Computed values

According to SG4, a Na-for-Zr substitution (Na_Zr) in ZrIrPt₂ (P4/mmm, tetragonal) (1-in-8 replacement) has a mean density of states in a window of roughly ±0.4 eV centred on E_F of 0.606 states/eV per atom.
According to r²SCAN, a neutral W-on-Nb antisite defect (W_Nb) (site 1 of 2) in Nb₃W₄Mo (P4/mmm, tetragonal) (calculated in a cell of 32 atoms) has a mean density of states in a window of roughly ±0.4 eV centred on E_F of 0.472 states/eV per atom.
At the rVV10 level, Zr2TaSe4STe (Cm) shows a mean density of states in a window of roughly ±0.4 eV centred on E_F of 0.426 states/eV per atom, a VRH shear modulus G of 21.17 GPa, a polycrystalline Young's modulus (Hill) of 52.59 GPa, a highest zone-center phonon frequency of the computed cell of 290.8 cm^-1, an excess enthalpy over a mechanical mixture of Cm Zr₂TaSe₅Te and Cm Zr₂TaS₅Te of 3.208 meV atom⁻¹ and a Poisson's ratio from the Hill-averaged bulk and shear moduli of 0.242.
At the r²SCAN level, CoPd₅ (R32, rhombohedral) shows a mean density of states in a window of roughly ±0.4 eV centred on E_F of 1.111 states/eV per atom, an electron spin polarization in an energy window around E_F of -38.86 % and a highest spin moment of any atom of 2.409 Bohr magnetons.
According to HISS, a neutral C interstitial in Pt2NiAgCu8 (P2/m) (24-atom cell) has a mean density of states in a window of roughly ±0.4 eV centred on E_F of 0.160 states/eV per atom.
At the optB86b-vdW level, CuMn₂Sn₂ (Pmma, orthorhombic) shows a mean density of states in a window of roughly ±0.4 eV centred on E_F of 0.681 states/eV per atom, an electron spin polarization in an energy window around E_F of -19.63 % and a highest spin moment of any atom of 2.780 Bohr magnetons.
According to r²SCAN, Pd₂Co₂Ni₂Si₂Ge (Pm, monoclinic) (remark: doubtful: a missing or small moment may come from starting with too little spin, or none) has a mean density of states in a window of roughly ±0.4 eV centred on E_F of 0.783 states/eV per atom and an excess enthalpy over a mechanical mixture of Amm2 Pd₂Co₂Ni₂Ge₃ and Amm2 Pd₂Co₂Ni₂Si₃ of -3.211 meV atom⁻¹.
At the TM level, TiAg₂Cu₃Al₄ (Cm, monoclinic) shows a mean density of states in a window of roughly ±0.4 eV centred on E_F of 0.509 states/eV per atom.